Simulation summary

- H3PO4-assisted hydrolysis of the Si–N bond in the silicon nitride cluster model Si(NH2)3-NH2 in aqueous solution, 3 further explicit waters, etchant at 1 mol/L, associative path: PBE0-D3(BJ)/SMD//B3LYP-D4 (remark: this method missed its lab check) free energy of the adduct INT4 relative to the isolated reactants at 25 °C -81.0 kJ mol⁻¹
- reaction of H3PO4 with Ge(OH)F2–OGe(OH)3 (model compound for GeO2) that cleaves the Ge–O linkage in aqueous solution, 3 further explicit waters, etchant at 1 mol/L, associative path: ωB97M-V/SMD//B3LYP-D4 (remark: this method missed its lab check) free energy of the adduct INT4 relative to the isolated reactants at 25 °C -6.7 kJ mol⁻¹